Calculated properties

monoclinic Ba3AlSn3 [C2/m, #12] / DFT-r2SCAN / mean net atomic charge of Ba from Bader analysis: 1.18 e / mean net atomic charge of Al from Bader analysis: 0.45 e / mean net atomic charge of Sn from Bader analysis: -1.33 e
Yb2Cu(SO4)2(TeO3)2 [P-1] / r2SCAN+U / mean net atomic charge of Yb from Bader analysis: 2.28 e / mean net atomic charge of Cu from Bader analysis: 1.28 e / mean net atomic charge of Te from Bader analysis: 2.43 e / mean net atomic charge of S from Bader analysis: 4.11 e / mean net atomic charge of O from Bader analysis: -1.35 e
triclinic C14H18F6N2O2 [P-1, #2] / r2SCAN+rVV10 / mean net atomic charge of C from Bader analysis: 0.60 e / mean net atomic charge of H from Bader analysis: 0.03 e / mean net atomic charge of O from Bader analysis: -1.21 e / mean net atomic charge of N from Bader analysis: -1.28 e / mean net atomic charge of F from Bader analysis: -0.68 e
monoclinic Cs2Ti5O11 [C2/m, #12] / DFT-r2SCAN / mean net atomic charge of Cs from Bader analysis: 0.88 e / mean net atomic charge of Ti from Bader analysis: 2.30 e / mean net atomic charge of O from Bader analysis: -1.21 e
Au4SiSb [P-1] / DFT-r2SCAN / mean net atomic charge of Au from Bader analysis: -0.38 e / mean net atomic charge of Si from Bader analysis: 0.98 e / mean net atomic charge of Sb from Bader analysis: 0.55 e
La2Mn2C3 [C2/m] / DFT-r2SCAN / mean net atomic charge of La from Bader analysis: 1.49 e / mean net atomic charge of Mn from Bader analysis: 0.83 e / mean net atomic charge of C from Bader analysis: -1.55 e
monoclinic Ag4Zn2F9 [C2/c, #15] / DFT-r2SCAN / mean net atomic charge of Ag from Bader analysis: 0.91 e / mean net atomic charge of Zn from Bader analysis: 1.51 e / mean net atomic charge of F from Bader analysis: -0.74 e
hexagonal La2NiPtP2 [P-6m2, #187] / DFT-r2SCAN / mean net atomic charge of La from Bader analysis: 1.62 e / mean net atomic charge of Ni from Bader analysis: -0.33 e / mean net atomic charge of Pt from Bader analysis: -0.96 e / mean net atomic charge of P from Bader analysis: -0.98 e
tetragonal Fr2VBr6 [I4/mmm, #139] / r2SCAN+U+rVV10 / mean net atomic charge of Fr from Bader analysis: 0.86 e / mean net atomic charge of V from Bader analysis: 1.76 e / mean net atomic charge of Br from Bader analysis: -0.58 e
Ir2PdAl8 [Immm] / DFT-r2SCAN / mean net atomic charge of Ir from Bader analysis: -5.25 e / mean net atomic charge of Pd from Bader analysis: -2.52 e / mean net atomic charge of Al from Bader analysis: 1.63 e
CsAgHg2Cl6 [C2/c] / r2SCAN+rVV10 / mean net atomic charge of Cs from Bader analysis: 0.88 e / mean net atomic charge of Ag from Bader analysis: 0.57 e / mean net atomic charge of Hg from Bader analysis: 0.90 e / mean net atomic charge of Cl from Bader analysis: -0.54 e
monoclinic RbK2GdCr2O8 [C2, #5] / r2SCAN+U / mean net atomic charge of Rb from Bader analysis: 0.88 e / mean net atomic charge of K from Bader analysis: 0.86 e / mean net atomic charge of Gd from Bader analysis: 2.19 e / mean net atomic charge of Cr from Bader analysis: 2.09 e / mean net atomic charge of O from Bader analysis: -1.12 e
Mg3Pt [P63cm] / DFT-r2SCAN / mean net atomic charge of Mg from Bader analysis: 1.48 e / mean net atomic charge of Pt from Bader analysis: -4.45 e
cubic CaLaB12 [Fm-3m, #225] / DFT-r2SCAN / mean net atomic charge of Ca from Bader analysis: 1.54 e / mean net atomic charge of La from Bader analysis: 1.81 e / mean net atomic charge of B from Bader analysis: -0.28 e
orthorhombic Ta5Ga2Sn [Fmmm, #69] / DFT-r2SCAN / mean net atomic charge of Ta from Bader analysis: 0.57 e / mean net atomic charge of Ga from Bader analysis: -0.94 e / mean net atomic charge of Sn from Bader analysis: -0.95 e
orthorhombic V6SiC4 [Cmcm, #63] / DFT-r2SCAN / mean net atomic charge of V from Bader analysis: 1.32 e / mean net atomic charge of Si from Bader analysis: -1.18 e / mean net atomic charge of C from Bader analysis: -1.69 e
monoclinic ordered CoAs0.5P0.5 [P21/m, #11] / DFT-r2SCAN / mean net atomic charge of Co from Bader analysis: 0.22 e / mean net atomic charge of As from Bader analysis: -0.17 e / mean net atomic charge of P from Bader analysis: -0.27 e
Hf2Cu4ZnAl [P-3m1] / DFT-r2SCAN / mean net atomic charge of Hf from Bader analysis: 1.61 e / mean net atomic charge of Cu from Bader analysis: -1.10 e / mean net atomic charge of Zn from Bader analysis: -0.06 e / mean net atomic charge of Al from Bader analysis: 1.25 e
tetragonal Cs2RbAu3 [P4/mmm, #123] / DFT-r2SCAN / mean net atomic charge of Cs from Bader analysis: 0.77 e / mean net atomic charge of Rb from Bader analysis: 0.78 e / mean net atomic charge of Au from Bader analysis: -0.77 e
tetragonal LaZn2AlGe [P4/nmm, #129] / DFT-r2SCAN / mean net atomic charge of La from Bader analysis: 1.45 e / mean net atomic charge of Zn from Bader analysis: -0.61 e / mean net atomic charge of Al from Bader analysis: 0.74 e / mean net atomic charge of Ge from Bader analysis: -0.96 e
trigonal RhPd [P3m1, #156] / DFT-r2SCAN / mean net atomic charge of Rh from Bader analysis: 0.04 e / mean net atomic charge of Pd from Bader analysis: -0.04 e
orthorhombic Zr3Co2In2 [Cmmm, #65] / DFT-r2SCAN / mean net atomic charge of Zr from Bader analysis: 1.26 e / mean net atomic charge of Co from Bader analysis: -1.08 e / mean net atomic charge of In from Bader analysis: -0.80 e
triclinic Cu4Mo5O17 [P-1, #2] / DFT-r2SCAN / mean net atomic charge of Cu from Bader analysis: 1.01 e / mean net atomic charge of Mo from Bader analysis: 2.71 e / mean net atomic charge of O from Bader analysis: -1.04 e
monoclinic C13H15N3O2 [P21/m, #11] / r2SCAN+rVV10 / mean net atomic charge of C from Bader analysis: 0.34 e / mean net atomic charge of H from Bader analysis: 0.04 e / mean net atomic charge of O from Bader analysis: -1.20 e / mean net atomic charge of N from Bader analysis: -0.88 e